Calculated properties

Co2La6Pd (P-31m) was studied in PBEsol, where its formation energy from the elements equals -0.2 eV per atom.
Ca4In2O (I41/amd) was studied in SevenNet-0 (machine-learned potential) (remark: doubtful: it relaxed to a cell whose proportions differ from the given one's by over 8%), where its C44 equals 18.92 GPa, its Poisson's ratio (Voigt–Reuss–Hill average) equals 0.295, its longitudinal sound speed in the polycrystalline material equals 4.199 km/s, its transverse acoustic velocity vT in polycrystalline form equals 2.265 km/s and its Debye temperature (elastic) equals 258.2 K.